DFT results

Pca2_1 Hf0.5Zr0.5O2 (001) slab in vacuum (3 cation layers), polar axis c, Hf and Zr in alternate planes, bare
functional: r2SCAN+rVV10
remark: not checked against measurements; it may have no barrier to the lower form; only metastable
mean bond length of O bound to 2 cations (at the polarization's positive face): 2.00 Å
mean Bader charge of O bound to 2 cations (at the polarization's positive face): -1.29 e
mean bond length of O bound to 4 cations (at the polarization's positive face): 2.26 Å
mean Bader charge of O bound to 4 cations (at the polarization's positive face): -1.39 e

Pca2_1 HfO2 (101) slab in vacuum (16 cation layers), polar axis c, bare, faces named by its polarization as cut
functional: r2SCAN+rVV10
remark: not checked against measurements; the film left that phase as it relaxed, and what it became depends on the search; the phase may yet survive in DFT; a lower form may have been missed
mean bond length of O bound to 2 cations (at the polarization's negative face): 2.00 Å
mean Bader charge of O bound to 2 cations (at the polarization's negative face): -1.26 e
mean bond length of O bound to 3 cations (at the polarization's negative face): 2.10 Å
mean Bader charge of O bound to 3 cations (at the polarization's negative face): -1.31 e